At the r2SCAN+U level, a neutral Va_Zn center in Ba₄La₈Zn₃FeO₂₀ [P4̄2m, #111] (Zn-rich conditions) shows a formation energy of 1.82 eV.
According to r2SCANh, RuNbO₄ [P2₁/c, #14] has a volume of 10.8 Å³/atom.
According to the study of a defect (r2SCAN, against HSE06's band edges), an As_Se center in RbGaSe₂ [C2/c, #15] has a defect's formation energy in mid-gap, under the growth that favours it of 0.98 eV and a peak energy of the acceptor's emission of 0.96 eV.
According to r2SCAN, from the Fermi surface, Zr6Ni16Si7 [Fm-3m] has a mean plasma frequency of 1.93 eV.